Simulation summary

Q: What does r2SCAN meta-GGA give for MgAgInSn (space group Cm, monoclinic)?
A: The shortest Ag–In bond length is 2.75 Å, the shortest Ag–Sn bond length is 2.88 Å and the shortest Mg–Ag bond length is 2.93 Å.

Q: What does r²SCAN+U give for Ba$_2$Nd$_2$Fe$_4$O$_{11}$ (space group Cmmm, orthorhombic)?
A: The shortest Fe–O bond length is 1.91 Å, the shortest Nd–O bond length is 2.56 Å and the shortest Ba–O bond length is 2.79 Å.

Task: estimate the r²SCAN+rVV10 result for Cs$_6$O$_2$BrCl (space group R3, rhombohedral).
Answer: shortest Cs–O bond length 2.80 Å, shortest Cs–Cl bond length 3.46 Å and shortest Cs–Br bond length 3.58 Å

Q: What does r2SCAN meta-GGA give for CaPt2Sn2 (space group P4/nmm)?
A: The shortest Pt–Sn bond length is 2.60 Å and the shortest Ca–Sn bond length is 3.45 Å.

Task: estimate the r2SCAN meta-GGA result for GdPu2H8 (space group Immm).
Answer: shortest Gd–H bond length 2.22 Å, shortest Pu–H bond length 2.28 Å and H–H nearest-neighbor distance 2.31 Å

Task: estimate the r2SCAN meta-GGA result for La$_4$CoAg (space group C2/c, monoclinic).
Answer: shortest La–Co bond length 2.64 Å and shortest La–Ag bond length 3.20 Å

Q: What does r²SCAN+rVV10 give for C$_{16}$H$_{17}$NO$_2$S (space group P2$_1$, monoclinic)?
A: The shortest C–H bond length is 1.08 Å, the C–C nearest-neighbor distance is 1.39 Å, the shortest O–S bond length is 1.44 Å and the shortest C–N bond length is 1.48 Å.

Task: estimate the r2SCAN meta-GGA result for AgAu7 (space group Fm-3m).
Answer: shortest Ag–Au bond length 2.91 Å and Au–Au nearest-neighbor distance 2.91 Å

Task: estimate the r²SCAN+U result for CoPuO$_4$(OH)$_2$ (space group P$\bar{1}$, triclinic).
Answer: shortest O–H bond length 0.97 Å, shortest Pu–O bond length 1.87 Å and shortest Co–O bond length 1.89 Å

Q: What does r2SCAN meta-GGA give for SrRh$_4$B$_4$ (space group P4$_2$/n, tetragonal)?
A: The B–B nearest-neighbor distance is 1.86 Å, the shortest Rh–B bond length is 2.13 Å and the shortest Sr–B bond length is 2.97 Å.

Task: estimate the r2SCAN meta-GGA result for CuAl5Se8 (space group F-43m).
Answer: shortest Cu–Se bond length 2.40 Å and shortest Al–Se bond length 2.44 Å

Q: What does r²SCAN+rVV10 give for C$_4$H$_5$N$_3$O$_5$ (space group P$\bar{1}$, triclinic)?
A: The shortest H–O bond length is 0.97 Å, the shortest H–N bond length is 1.03 Å, the shortest C–H bond length is 1.08 Å, the shortest C–O bond length is 1.22 Å, the shortest O–N bond length is 1.23 Å and the shortest C–N bond length is 1.32 Å.

Q: What does r2SCAN meta-GGA give for LaPt$_3$Ge$_2$ (space group P6$_3$/mmc, hexagonal)?
A: The shortest Pt–Ge bond length is 2.51 Å, the Pt–Pt nearest-neighbor distance is 2.79 Å and the shortest La–Ge bond length is 3.20 Å.

Task: estimate the r²SCAN+U+rVV10 result for Li$_2$MnBr$_6$ (space group R$\bar{3}$, rhombohedral).
Answer: shortest Mn–Br bond length 2.48 Å and shortest Li–Br bond length 2.67 Å

Q: What does r2SCAN meta-GGA give for Sr$_3$In$_2$Sn$_4$ (space group C2/m, monoclinic)?
A: The Sn–Sn nearest-neighbor distance is 2.79 Å, the shortest In–Sn bond length is 2.93 Å and the shortest Sr–Sn bond length is 3.38 Å.

Task: estimate the r2SCAN meta-GGA result for Ba$_2$SrCu$_3$F$_{14}$ (space group C2/c, monoclinic).
Answer: shortest Cu–F bond length 1.86 Å, shortest Sr–F bond length 2.40 Å and shortest Ba–F bond length 2.67 Å

Task: estimate the r2SCAN meta-GGA result for Ca3LaPt8 (space group P3m1).
Answer: Pt–Pt nearest-neighbor distance 2.69 Å, shortest Ca–Pt bond length 3.14 Å and shortest La–Pt bond length 3.17 Å

Task: estimate the r²SCAN+rVV10 result for Tl$_2$PdBr$_2$Cl$_2$ (space group Cmmm, orthorhombic).
Answer: shortest Pd–Cl bond length 2.31 Å, shortest Pd–Br bond length 2.46 Å and shortest Tl–Cl bond length 3.24 Å

Task: estimate the r²SCAN+rVV10 result for K$_2$GeSe$_3$ (space group P$\bar{1}$, triclinic).
Answer: shortest Ge–Se bond length 2.30 Å and shortest K–Se bond length 3.28 Å

Task: estimate the r2SCAN meta-GGA result for V$_4$Ru$_3$Ir (space group Pmmm, orthorhombic).
Answer: shortest V–Ru bond length 2.58 Å and shortest V–Ir bond length 2.61 Å

Task: estimate the r²SCAN+U result for Ra2Mn(OH)6 (space group P21/c).
Answer: shortest O–H bond length 0.97 Å, shortest Mn–O bond length 2.14 Å and shortest Ra–O bond length 2.78 Å

Task: estimate the r²SCAN+rVV10 result for C$_{20}$H$_{10}$La$_2$O$_{18}$ (space group P$\bar{1}$, triclinic).
Answer: shortest H–O bond length 0.97 Å, shortest H–C bond length 1.08 Å, shortest C–O bond length 1.23 Å, C–C nearest-neighbor distance 1.39 Å and shortest La–O bond length 2.45 Å

Q: What does r2SCAN meta-GGA give for vaterite-type YBO$_3$ (space group C2/c, monoclinic)?
A: The shortest B–O bond length is 1.44 Å and the shortest Y–O bond length is 2.24 Å.

Q: What does r2SCAN meta-GGA give for La$_3$Pt$_4$Al$_7$ (space group C2/m, monoclinic)?
A: The shortest Pt–Al bond length is 2.51 Å, the shortest La–Pt bond length is 2.98 Å and the shortest La–Al bond length is 3.15 Å.